GGA-PBE predicts that Mg2GeHgO4 [R3m, #160] has a D(E) averaged from about 0.2 eV below to about 0.2 eV above EF of 0.184 states/eV per atom.